Simulation summary

At the DD-r2SCAN level, S on Si's site next to interstitial O in diamond cubic Si (Fd-3m) (net spin 1 μB at charge +1 and 0 μB at charge 0, in a metastable form at charge 0) (remark: such values missed their lab check) shows a Franck–Condon relaxation energy in charge state +1 after a vertical transition from charge state 0 of 0.24 eV, a Huang–Rhys factor S for relaxation in charge state +1 from the geometry of charge state 0 of 9.3, an effective vibrational energy ħΩ of the charge +1 state along the +1/0 configuration coordinate of 26 meV and an effective vibrational energy ħΩ of the charge 0 state along the +1/0 configuration coordinate of 16 meV. According to DFT-r2SCAN, a vanadium-on-Si substitution next to a Sc-on-Si substitution in 4H-SiC (P63mc, hexagonal) (on the quasi-cubic site of Si and the quasi-cubic site of Si, net spin 0 μB at charge 0 and 1 μB at charge -1, in a metastable form at charge 0) (remark: such values missed their lab check) has a Franck–Condon relaxation energy in charge state 0 after a vertical transition from charge state -1 of 0.31 eV, a Huang–Rhys factor S for relaxation in charge state 0 from the geometry of charge state -1 of 3.7, an effective vibrational energy ħΩ of the charge 0 state along the 0/-1 configuration coordinate of 77 meV, a Franck–Condon relaxation energy in charge state -1 after a vertical transition from charge state 0 of 0.32 eV, a Huang–Rhys factor S for relaxation in charge state -1 from the geometry of charge state 0 of 3.7 and an effective vibrational energy ħΩ of the charge -1 state along the 0/-1 configuration coordinate of 76 meV. According to HISS, a Mo-on-Sn substitution in rutile SnO2 (P42/mnm, tetragonal) (net spin 0 μB at charge +2 and 1 μB at charge +1) (remark: such values missed their lab check) has a Franck–Condon relaxation energy in charge state +2 after a vertical transition from charge state +1 of 0.97 eV, a Huang–Rhys factor S for relaxation in charge state +2 from the geometry of charge state +1 of 22, an effective vibrational energy ħΩ of the charge +2 state along the +2/+1 configuration coordinate of 38 meV, a Franck–Condon relaxation energy in charge state +1 after a vertical transition from charge state +2 of 1.03 eV, a Huang–Rhys factor S for relaxation in charge state +1 from the geometry of charge state +2 of 23 and an effective vibrational energy ħΩ of the charge +1 state along the +2/+1 configuration coordinate of 38 meV. According to HISS, an In-site vacancy next to antisite Ga on the Zn sublattice in ZnGaInO4 (P2/m, monoclinic) (with its cations ordered, on the In site with 6 O neighbours at a mean 2.19 Å, net spin 2 μB at charge +2 and 1 μB at charge +1) (remark: the same atoms are lower as another defect; such values missed their lab check) has a Franck–Condon relaxation energy in charge state +2 after a vertical transition from charge state +1 of 1.26 eV, a Huang–Rhys factor S for relaxation in charge state +2 from the geometry of charge state +1 of 39, an effective vibrational energy ħΩ of the charge +2 state along the +2/+1 configuration coordinate of 29 meV, a Franck–Condon relaxation energy in charge state +1 after a vertical transition from charge state +2 of 1.36 eV, a Huang–Rhys factor S for relaxation in charge state +1 from the geometry of charge state +2 of 37 and an effective vibrational energy ħΩ of the charge +1 state along the +2/+1 configuration coordinate of 33 meV. According to HISS, a Zr-on-Si substitution next to a S-on-O substitution in α-quartz SiO2 (P3221, trigonal) (net spin 0 μB at charge +2 and 1 μB at charge +1, in a metastable form at charge +2) (remark: it has rearranged away from the named sites; a lower electronic state was found; such values missed their lab check) has a Franck–Condon relaxation energy in charge state +2 after a vertical transition from charge state +1 of 2.48 eV and a Franck–Condon relaxation energy in charge state +1 after a vertical transition from charge state +2 of 3.89 eV. At the HISS level, a Si-on-Hf substitution next to a Si-on-Hf substitution in monoclinic HfO2 (P21/c, monoclinic) (net spin 0 μB at charge 0 and 1 μB at charge -1) (remark: one charge is never the lowest (negative U); such values missed their lab check) shows a Franck–Condon relaxation energy in charge state 0 after a vertical transition from charge state -1 of 2.68 eV. At the DFT-HSE06 level, the Al self-interstitial in alpha-Al2O3 (net spin 0 μB at charge +3 and 1 μB at charge +2) (remark: one charge is never the lowest (negative U); such values missed their lab check) shows a Franck–Condon relaxation energy in charge state +3 after a vertical transition from charge state +2 of 3.10 eV, a Huang–Rhys factor S for relaxation in charge state +3 from the geometry of charge state +2 of 48, an effective vibrational energy ħΩ of the charge +3 state along the +3/+2 configuration coordinate of 61 meV, an effective vibrational energy ħΩ of the charge +2 state along the +3/+2 configuration coordinate of 56 meV and an emission FWHM at 0 K for hole capture in charge state +2 of 0.95 eV. At the DD-r2SCAN level, a Ge-on-Hf substitution in ordered Hf0.5Zr0.5O2 (Pc, monoclinic) (net spin 0 μB at charge 0 and 1 μB at charge -1) (remark: one charge is never the lowest (negative U); such values missed their lab check) shows a Franck–Condon relaxation energy in charge state 0 after a vertical transition from charge state -1 of 1.98 eV. According to DFT-HSE06, a Ni-on-Ge substitution in zinc-blende Ge0.5Si0.5 (F-43m, cubic) (remark: unreliable, as a larger cell changes the relaxation energy greatly; this method missed its lab check on levels) has a structural relaxation energy after a defect of charge 0 captures an electron of 0.20 eV. According to HISS, O on C's site next to a vacancy of C in C (Fd-3m) (net spin 1 μB at charge +1 and 2 μB at charge 0) (remark: may be a broken-symmetry spin state; such values missed their lab check) has a Franck–Condon relaxation energy in charge state +1 after a vertical transition from charge state 0 of 0.13 eV, a Huang–Rhys factor S for relaxation in charge state +1 from the geometry of charge state 0 of 1.4, an effective vibrational energy ħΩ of the charge +1 state along the +1/0 configuration coordinate of 89 meV, a Franck–Condon relaxation energy in charge state 0 after a vertical transition from charge state +1 of 0.11 eV, a Huang–Rhys factor S for relaxation in charge state 0 from the geometry of charge state +1 of 1.3 and an effective vibrational energy ħΩ of the charge 0 state along the +1/0 configuration coordinate of 85 meV. According to HISS, a N-site vacancy next to a Ca-on-Al substitution in wurtzite AlN (net spin 0 μB at charge +2 and 1 μB at charge +1) (remark: such values missed their lab check) has a Franck–Condon relaxation energy in charge state +2 after a vertical transition from charge state +1 of 1.22 eV, a Huang–Rhys factor S for relaxation in charge state +2 from the geometry of charge state +1 of 31, an effective vibrational energy ħΩ of the charge +2 state along the +2/+1 configuration coordinate of 34 meV, a Franck–Condon relaxation energy in charge state +1 after a vertical transition from charge state +2 of 1.29 eV, a Huang–Rhys factor S for relaxation in charge state +1 from the geometry of charge state +2 of 30 and an effective vibrational energy ħΩ of the charge +1 state along the +2/+1 configuration coordinate of 39 meV.